{"formula": "clean Si(001)-(2×1) apart from the reaction site", "case": "reaction AsH* → As* + H* (decomposition of an adsorbed fragment; the group's H moves to a surface Si atom that is two bonds from its site) bridging the two atoms of one dimer (Si and Si), surface supercell of 2.36 nm²", "xc": "r2SCAN+rVV10", "remark": "its electronic state is in doubt; the path was followed in a higher electronic state", "length of the new H-Si bond in the product [Å]": 1.49}